Simulation summary

IrAlCl6 (P2/c, monoclinic) was studied in r2SCAN+rVV10, where its ρ_calc equals 4.07 g/cc, its E_hull (compound itself excluded from the hull) equals 6 meV per atom and its cohesive energy (E_coh) equals 3.69 eV/atom.